Computed values

Crystal	Symmetry	Method	Static dielectric constant κ
Sr3TiGeO7	I4mm	r2SCAN	41.6